DFT results

Y2Au2Al [Cmmm]
functional: PBEsol
volume: 21.9 Å³/atom

calcium manganese copper oxide Ca3MnCuO5 [Imm2, orthorhombic]
functional: HSE06
volume: 12.3 Å³/atom

CaMgAg2 [C2/m]
functional: r2SCAN
volume: 22.9 Å³/atom

AlCaGaPo4 [I222, orthorhombic]
functional: r2SCAN
volume: 34.5 Å³/atom

gold silver selenide AuAgSe4 [P2/c, monoclinic]
functional: PBEsol
volume: 22.2 Å³/atom

copper gallium germanide Cu2Ga2Ge [P-3m1, trigonal]
functional: MACE-MPA-0 (machine-learned potential)
volume: 16.3 Å³/atom

SrAg2GaSn intermetallic [I4mm, tetragonal]
functional: HSE06
volume: 24.0 Å³/atom

LaPdGaAl2 intermetallic [Imm2, orthorhombic]
functional: MACE-MPA-0 (machine-learned potential)
volume: 20.5 Å³/atom